Calculated properties

chlorine-passivated Si0.5Ge0.5(100)-(2×1) surface with a single Cl on every dimer atom, reaction SiHCl3 → SiHCl2* + Cl* (opening one of the surface's Si-Ge bonds), cell footprint 1.22 nm², gas pressure set to 10 Pa; transition-state theory on HSE06-D3(BJ)//r2SCAN+rVV10 (remark: r2SCAN+rVV10 missed its lab check on sticking probabilities; a lower path may exist; one random arrangement of the alloy; the product can fall back, so it assumes a further step that takes 1 s; with estimated vibrations); log10 of the net rate per site in s⁻¹, ignoring competing reactions (150 °C) -29.0; log10 of the net rate per site in s⁻¹, ignoring competing reactions (250 °C) -25.0; log10 of the net rate per site in s⁻¹, ignoring competing reactions (350 °C) -23.1; log10 of the net rate per site in s⁻¹, ignoring competing reactions (450 °C) -21.7
SiBrCl3_ads → SiCl3_ads + Br_ads on silicon-terminated Mo5Si3(110); harmonic transition-state theory on optB88-vdW//rev-vdW-DF2 (remark: the same calculation in rev-vdW-DF2 missed its lab check on barriers; DFT didn't follow the whole path); log10 of the forward rate constant in s⁻¹ (200 °C) 8.6; log10 of the forward rate constant in s⁻¹ (300 °C) 9.3; log10 of the forward rate constant in s⁻¹ (400 °C) 9.8; log10 of the backward rate constant in s⁻¹ (300 °C, per site at unit coverages) -5.4; log10 of the reaction probability per collision from the gas (300 °C) -2.7
cadmium-doped Hf0.5Zr0.5O2 in the polar Pca2_1 phase, Cd on 9.38% of cation sites with compensating V_O on 4.69% of O sites, fully relaxed, single Zr15Hf14Cd3O61 SQS; r2SCAN+rVV10 (remark: the polar phase is strongly distorted; a more distorted form of the stress-free polar phase is lower); effective coordination number of Cd 5.9; mean bond length of Cd 2.297 Å; effective coordination number of Hf 6.5; mean bond length of Hf 2.122 Å; effective coordination number of Zr 6.4; mean bond length of Zr 2.135 Å
unimolecular decomposition of CoCl(OH)(g) to Co(OH)(g) and Cl(g); r2SCAN-D4//ωB97X-D3(BJ) (remark: not checked against measurements); bond dissociation energy at 0 K 4.54 eV
the reaction CH3* → CH2* + H* on Al-terminated γ-TiAl(110); optB88-vdW//rev-vdW-DF2 (remark: not checked against measurements); reaction energy (each species adsorbed separately) -0.56 eV
clean (111) surface of platinum in comparison with amorphous SiO2 bearing 4.1 OH per square nanometer, initial uptake of HfCl4 after the inhibitor aniline (100 Pa; a full layer wherever it stays), under 10 Pa of precursor; transition-state theory on rev-vdW-DF2//r2SCAN+rVV10 (no better than guessing on published processes) (remark: this method missed its lab check on sticking probabilities; first steps on ideal surfaces, not a film's selectivity; one patch of a glass that a learned potential made; the limits are for a further step that takes 1 s or no time; the slab has a lower form; this approach missed its lab check on selectivity); lower limit of log10 of the uptake rate on Pt(111) over that on SiO2 (350 °C) -4.3; upper limit of log10 of the uptake rate on Pt(111) over that on SiO2 (350 °C) 1.0
low-density a-InGaZnO4 model with ρ = 5.24 g·cm⁻³, mean spectrum of 8 random O atoms, quenched sample no. 2, free of defects, convolved with a 1 eV broadening function, energies calibrated on the observed peak of ZnO; LAK with a full core hole on r2SCAN geometries (remark: such values missed their lab check; a learned potential made the glass); onset of the O K-edge absorption (where the cross-section reaches 0.25 Mb) 532.17 eV; centroid of the O K-edge absorption (over 528 to 548 eV) 538.49 eV; peak energy of the O K-edge absorption (the only peak) 534.7 eV
clean ruthenium (0001) surface, reaction HfCp(NMe2)3 → Hf(C5H5)(NMe2)2* + NMe2* (HfCp(NMe2)3 = (cyclopentadienyl)tris(dimethylamido)hafnium) at a full inhibitor layer of benzaldehyde (bound by benzaldehyde → C7H5O* + ½ H2; 2.5 per nm²), less one molecule per cell,, cell footprint 1.57 nm², gas pressure set to 10 Pa; transition-state theory on rev-vdW-DF2//r2SCAN+rVV10 (remark: not checked against measurements; with estimated vibrations); log10 of the rate constant of the reaction from the adsorbed state in s⁻¹ (250 °C) -9.1